Simulation summary

γ-TiAl in No. 123, B substitutional on Al, 12.5% B substitution
functional: DFT (PBE)
electronic density of states near the Fermi level (within about 0.4 eV): 0.802 states/eV per atom

TaMo$_3$Se$_8$, neutral missing Se atom (site 2 of 4) in a sheet, calculated in a cell of 36 atoms
functional: DFT (r2SCAN)
electronic density of states near the Fermi level (within about 0.4 eV): 0.419 states/eV per atom

hexagonal NbWS$_4$ in No. 187
functional: r2SCAN+D3(BJ)
electronic density of states near the Fermi level (within about 0.4 eV): 0.351 states/eV per atom

rocksalt HfN in No. 225, neutral missing Hf atom, calculated in a cell of 54 atoms
functional: optB88-vdW
remark: doubtful
electronic density of states near the Fermi level (within about 0.4 eV): 0.245 states/eV per atom

trigonal Ge$_2$Si$_3$C$_3$Sn$_2$ in No. 156, neutral missing Si atom (site 3 of 3), calculated in a cell of 30 atoms
functional: DFT (PBE)
remark: doubtful
electronic density of states near the Fermi level (within about 0.4 eV): 0.136 states/eV per atom

orthorhombic Fe$_3$Pt$_3$Pd$_2$Ni$_4$ in No. 25, Mn substitutional on Ni (site 4 of 4), 25% Mn substitution
functional: DFT (PBEsol)
electronic density of states near the Fermi level (within about 0.4 eV): 0.952 states/eV per atom
spin polarization P close to the Fermi level: -44.93 %
net spin magnetization integrated over the cell: 16.71 μB
maximum local spin moment: 3.492 μB

hexagonal Ta$_2$NbV$_3$N$_6$ in No. 174
functional: DFT (r2SCAN)
electronic density of states near the Fermi level (within about 0.4 eV): 0.211 states/eV per atom

HfZrN2 in C2/m
functional: DFT (r2SCAN)
electronic density of states near the Fermi level (within about 0.4 eV): 0.301 states/eV per atom

TaNbN in P4/nmm, neutral Ta vacancy, 24-atom cell
functional: DFT (PBE)
electronic density of states near the Fermi level (within about 0.4 eV): 0.668 states/eV per atom

tetragonal PtCuAl$_2$ in No. 123, neutral antisite Cu on the Pt sublattice, calculated in a cell of 32 atoms
functional: DFT (PBEsol)
electronic density of states near the Fermi level (within about 0.4 eV): 0.253 states/eV per atom

trigonal Au$_2$Cu$_2$In$_3$Sn in No. 156
functional: revPBE+D3(BJ)
electronic density of states near the Fermi level (within about 0.4 eV): 0.388 states/eV per atom

monoclinic Pt$_4$SiGe$_3$ in No. 6, neutral missing Pt atom (site 1 of 4), calculated in a cell of 32 atoms
functional: DFT (PBEsol)
electronic density of states near the Fermi level (within about 0.4 eV): 0.274 states/eV per atom

orthorhombic Hf$_2$CSi in No. 44
functional: DFT (PBEsol)
electronic density of states near the Fermi level (within about 0.4 eV): 0.652 states/eV per atom

PdPTe in Cm
functional: DFT (PBEsol)
electronic density of states near the Fermi level (within about 0.4 eV): 0.414 states/eV per atom

monoclinic Hf$_2$ZrTi$_2$N$_5$ in No. 12, neutral antisite Hf on the Ti sublattice, calculated in a cell of 30 atoms
functional: DFT (PBEsol)
electronic density of states near the Fermi level (within about 0.4 eV): 0.367 states/eV per atom

spinel Fe2MnO4 in Fd-3m
functional: DFT (r2SCAN)
remark: not the ground state
electronic density of states near the Fermi level (within about 0.4 eV): 0.675 states/eV per atom
spin polarization P close to the Fermi level: -3.15 %
maximum local spin moment: 4.240 μB
lab value: ordered moment = 4.6 μB (spinel, for Mn, 4.2 K, tetrahedral A-site average, about 81% Mn, rest Fe, neutron diffraction)

TaV3Nb2N6 in P-6
functional: DFT (PBE)
electronic density of states near the Fermi level (within about 0.4 eV): 0.271 states/eV per atom
mixing enthalpy with respect to P$\bar{6}$2m Ta$_2$NbN$_3$ and P$\bar{6}$2m V$_2$NbN$_3$: -7.957 meV per atom

hexagonal SnReS$_4$ in No. 187
functional: PBE+rVV10L
electronic density of states near the Fermi level (within about 0.4 eV): 0.344 states/eV per atom

Sr2TiRuO6 in P4/mmm
functional: BLYP
electronic density of states near the Fermi level (within about 0.4 eV): 0.380 states/eV per atom

skutterudite NiP$_3$, neutral native P interstitial, calculated in a cell of 32 atoms
functional: DFT (PBEsol)
electronic density of states near the Fermi level (within about 0.4 eV): 0.444 states/eV per atom

RuIr2Si6 in P-3m1
functional: DFT-LDA
electronic density of states near the Fermi level (within about 0.4 eV): 0.463 states/eV per atom

cubic Si$_4$GeC$_3$ in No. 215, Al substitutional on Si, 1 in every 16 substituted
functional: rSCAN
electronic density of states near the Fermi level (within about 0.4 eV): 0.170 states/eV per atom

cubic FeMn in No. 221, Ni substitutional on Mn, 25% Ni substitution
functional: LAK
electronic density of states near the Fermi level (within about 0.4 eV): 0.863 states/eV per atom
spin polarization P close to the Fermi level: -67.14 %
net spin magnetization integrated over the cell: 23.55 μB
maximum local spin moment: 3.608 μB

SiSn in R3m, As substituting for Sn (next to 4 Sn), 1 in 16
functional: DFT (PBEsol)
electronic density of states near the Fermi level (within about 0.4 eV): 0.170 states/eV per atom